| Crystal | System | Functional | Remark | Result |
|---|---|---|---|---|
| a free-standing (001) film of 6 cation layers cut from polar orthorhombic (Pca21) ZrO2 | polar axis c, 1×2 cell, with 2 × (OH⁻ added on the positive face and H⁺ added on the negative face), doped with 1 Al for Zr and 1 F for O per 53 Å² cell, dopants in the outermost cation layer at the polarization's positive face | PBEsol on r²SCAN+rVV10 geometries | not checked against measurements; sensitive to the arrangement of H | change in vacuum-level offset upon doping (positive-polarization face minus negative-polarization face) -0.08 eV |
| a free-standing (001) film of 6 cation layers cut from polar orthorhombic (Pca21) ZrO2 | polar axis c, 1×2 cell, with 2 × (OH⁻ added on the positive face and H⁺ added on the negative face), doped with 1 La for Zr and 1 F for O per 53 Å² cell, dopants in the outermost cation layer at the polarization's negative face | LDA on r²SCAN+rVV10 geometries | not checked against measurements; sensitive to the arrangement of H | change in vacuum-level offset upon doping (positive-polarization face minus negative-polarization face) -0.14 eV |
| unsupported (111) nanosheet comprising 6 cationic layers of orthorhombic Pca21-Hf0.5Zr0.5O2 | polar axis c, Hf and Zr in alternate planes, with 1 × (OH⁻ added on the positive face and H⁺ added on the negative face), doped with 2 N for O and 1 O vacancy per 45 Å² cell, dopants in the middle layers | LDA on r²SCAN+rVV10 geometries | not checked against measurements; sensitive to the arrangement of H; its sign can depend on which middle layer the dopants took | change in vacuum-level offset upon doping (positive-polarization face minus negative-polarization face) 0.11 eV |
| unsupported (001) nanosheet comprising 6 cationic layers of orthorhombic Pca21-ZrO2 | polar axis c, 1×2 cell, with 2 × (OH⁻ added on the positive face and H⁺ added on the negative face), doped with 2 Lu for Zr and 1 O vacancy per 53 Å² cell, dopants in the middle layers | r²SCAN+rVV10 | not checked against measurements; the doped film is only metastable; includes a rearrangement of a face; sensitive to the arrangement of H; its sign can depend on which middle layer the dopants took | change in vacuum-level offset upon doping (positive-polarization face minus negative-polarization face) -1.37 eV |
| a free-standing (001) film of 6 cation layers cut from monoclinic (P21/c) Hf0.5Zr0.5O2 | Hf and Zr in alternate planes, 2×1 cell, bare, doped with 2 Ga for Hf and 1 O vacancy per 53 Å² cell, dopants in the middle layers | r²SCAN on r²SCAN+rVV10 geometries | not checked against measurements; the doped film is only metastable; its sign can depend on which middle layer the dopants took | dopant-induced change in the vacuum energy difference across the slab (surface with higher E_vac before doping minus the opposite surface) -0.24 eV |
| unsupported (001) nanosheet comprising 6 cationic layers of orthorhombic Pca21-HfO2 | polar axis c, 1×2 cell, with 2 × (OH⁻ added on the positive face and H⁺ added on the negative face), doped with 1 Nb for Hf and 1 N for O per 52 Å² cell, dopants in the outermost cation layer at the polarization's negative face | r²SCAN+rVV10 | not checked against measurements; sensitive to the arrangement of H | change in vacuum-level offset upon doping (positive-polarization face minus negative-polarization face) -1.11 eV |
| unsupported (111) nanosheet comprising 6 cationic layers of orthorhombic Pca21-Hf0.5Zr0.5O2 | polar axis c, Hf and Zr in alternate planes, 1×2 cell, with 2 × (OH⁻ added on the positive face and H⁺ added on the negative face), doped with 1 Si for Hf per 91 Å² cell, dopants in the outermost cation layer at the polarization's positive face | r²SCAN+rVV10 | not checked against measurements; includes a lasting rearrangement of the host; sensitive to the arrangement of H | change in vacuum-level offset upon doping (positive-polarization face minus negative-polarization face) -0.08 eV |
| unsupported (001) nanosheet comprising 6 cationic layers of orthorhombic Pca21-Hf0.5Zr0.5O2 | polar axis c, Hf and Zr in alternate planes, 1×2 cell, with 2 × (OH⁻ added on the positive face and H⁺ added on the negative face), doped with 1 Ce for Hf per 53 Å² cell, dopants in the middle layers | r²SCAN+rVV10 | not checked against measurements; sensitive to the arrangement of H; its sign can depend on which middle layer the dopants took | change in vacuum-level offset upon doping (positive-polarization face minus negative-polarization face) 0.14 eV |
| unsupported (001) nanosheet comprising 6 cationic layers of orthorhombic Pca21-Hf0.5Zr0.5O2 | polar axis c, Hf and Zr in alternate planes, 1×2 cell, with 2 × (OH⁻ added on the positive face and H⁺ added on the negative face), doped with 1 La for Hf and 1 F for O per 53 Å² cell, dopants in the outermost cation layer at the polarization's negative face | r²SCAN on r²SCAN+rVV10 geometries | not checked against measurements; sensitive to the arrangement of H | change in vacuum-level offset upon doping (positive-polarization face minus negative-polarization face) 0.02 eV |
| a free-standing (001) film of 6 cation layers cut from polar orthorhombic (Pca21) Hf0.5Zr0.5O2 | polar axis c, Hf and Zr in alternate planes, 1×2 cell, with 2 × (OH⁻ added on the positive face and H⁺ added on the negative face), doped with 2 Lu for Hf and 1 O vacancy per 53 Å² cell, dopants in the outermost cation layer at the polarization's positive face | r²SCAN+rVV10 | not checked against measurements; includes a lasting rearrangement of the host; sensitive to the arrangement of H | change in vacuum-level offset upon doping (positive-polarization face minus negative-polarization face) 0.50 eV |
| unsupported (111) nanosheet comprising 6 cationic layers of orthorhombic Pca21-Hf0.5Zr0.5O2 | polar axis c, Hf and Zr in alternate planes, with 1 × (OH⁻ added on the positive face and H⁺ added on the negative face), doped with 2 Gd for Hf and 1 O vacancy per 45 Å² cell, dopants in the outermost cation layer at the polarization's negative face | LDA on r²SCAN+rVV10 geometries | not checked against measurements; includes a lasting rearrangement of the host; sensitive to the arrangement of H | change in vacuum-level offset upon doping (positive-polarization face minus negative-polarization face) 0.72 eV |